Simulation summary

orthorhombic FeZnAl [Fmm2, no. 42] / DFT (LDA) / magnetic moment 0.13 Bohr magnetons per atom
orthorhombic BaPtAu$_4$ [Cmmm, no. 65], at 4 GPa / HISS / calculated band gap E$_g$ 0.00 eV
rhombohedral LiCuAl$_2$O$_4$ [R$\bar{3}$m, no. 166], superlattice with 1/1 periodicity / hybrid DFT (HSE06) / formation energy per atom -2.44 eV per atom
orthorhombic Ti$_3$CoIr$_2$Al$_6$ [Cmmm, no. 65] / PET-OMat-S (machine-learned potential) / formation energy per atom -0.60 eV per atom
monoclinic Mg$_2$BeSe$_3$ [Cc, no. 9] / MACE-MPA-0 (machine-learned potential) / formation energy per atom -1.07 eV per atom
rhombohedral Te$_2$P$_2$S [R$\bar{3}$m, no. 166] / r2SCAN+D3(BJ) / CBM effective mass 0.10 m₀
hexagonal GaBNAs [P$\bar{6}$m2, no. 187] / GLLB-SC / directionally averaged hole effective mass (harmonic mean) 0.188 m₀
hexagonal NbS [P$\bar{6}$m2, no. 187] / PET-OMAD-S (machine-learned potential) / G$_{Hill}$ 77.42 GPa / polycrystalline Young's modulus (Hill) 201.8 GPa / elastic constant C$_{11}$ 231.7 GPa / elastic constant C$_{12}$ 122.8 GPa / elastic constant C$_{13}$ 137.3 GPa / elastic constant C$_{33}$ 301.2 GPa
wurtzite BeO [P63mc], -1% biaxial strain in the (10-10) plane / HSE06+BSE / exciton binding energy (lowest direct state) 0.670 eV / first bright exciton energy E$_X$ 9.064 eV / index of refraction at 589 nm (excitons included) 1.789 [expt.: unstrained BeO (hexagonal, P63mc): refractive index 1.72 (at 589 nm); unstrained BeO (wurtzite, P63mc): exciton binding energy 0.175 eV]
2H-NbS$_2$, -1.2% biaxial strain parallel to (0001) / BEEF-vdW / lowest zone-center optical phonon frequency (negative if imaginary) 16.63 cm-1
tetragonal Mg$_4$ZnO$_5$ [I4/mmm, no. 139], at 6 GPa / DFT-PBEsol / lowest zone-center optical phonon frequency (negative if imaginary) 135.9 cm-1 / average lattice thermal conductivity at room temperature 26.91 W/mK / κ$_L$ perpendicular to c at room temperature 30.26 W/mK / average lattice thermal conductivity of the isotopically pure crystal at room temperature 28.53 W/mK
CBiO3 [R-3m] / r2SCAN+D3(BJ) (remark: without LO-TO splitting) / maximum zone-center phonon frequency (no LO-TO splitting) 1485 cm-1